Calculated properties

When TiSiTa2C4 (space group P2/m) is calculated with PET-MAD-S 1.6 (machine-learned potential), the heat of formation is -0.35 eV atom⁻¹. We ran SCAN on Al6P5As (space group P-4m2) (remark: doubtful: it includes the strain energy of another functional's geometry) and found that its heat of formation is -0.72 eV atom⁻¹. When GaAl3In2As4Sb2 (space group Cm) is calculated with MACE-MPA-0 (machine-learned potential), the heat of formation is -0.25 eV atom⁻¹. We ran r2SCAN meta-GGA on Ru5Ag3 (space group Amm2) and found that its heat of formation is 0.56 eV atom⁻¹. When VTi3C2N2 (space group Cmmm) is calculated with HSE06 hybrid DFT (remark: doubtful: it includes the strain energy of another functional's geometry), the heat of formation is -1.32 eV atom⁻¹. We ran r2SCAN meta-GGA on AgCaAs (space group P6_3mc) and found that its heat of formation is -0.87 eV atom⁻¹. When CdSbBr (space group P2_1/m) is calculated with PET-OMAD-S+D3(BJ) (machine-learned potential), the heat of formation is -0.45 eV atom⁻¹. When LiLa2AuO2Se2 (space group P-4m2) is calculated with r2SCAN+D3(BJ)-ATM, the heat of formation is -2.43 eV atom⁻¹.